We ran r2SCAN on Mg6PbO8 [Fm-3m, #225] and found that its me* is 0.37 m0.
We ran MS1 on SrPb5Te6 [C2/m, #12] and found that its me* is 0.16 m0.
We ran rev-vdW-DF2 on HfSn4Se10 [P-3m1, #164] and found that its me* is 0.39 m0.
We ran PBEsol on InGa2Al3P6 [R3, #146] and found that its me* is 0.30 m0.
When Al4PAsBiSb [Pm] is calculated with r2SCAN (remark: doubtful), the me* is 0.17 m0.
We ran r2SCAN on Cd5Hg2Te7 [R3m] and found that its me* is 0.04 m0.
We ran HSE06+D3(BJ) on C10H2I2O2S2 [P21/c, #14] (at 3 GPa) (remark: doubtful) and found that its me* is 1.94 m0.
When AuCl3 [P21/c, #14] (+1% biaxial strain in the (001) plane, other dimensions held) is calculated with LDA, the me* is 2.54 m0.
We ran r2SCAN on LuF3 [Pmmn, #59] and found that its me* is 0.60 m0.
We ran vdW-DF-cx on C6H23N3NiO7Se [P-1, #2] (remark: doubtful) and found that its me* is 8.49 m0.
When K2RuH6 [P-3m1, #164] is calculated with PBEsol, the me* is 0.90 m0.
We ran HSE06 on RbSrSb [P63/mmc] (remark: doubtful) and found that its me* is 0.37 m0.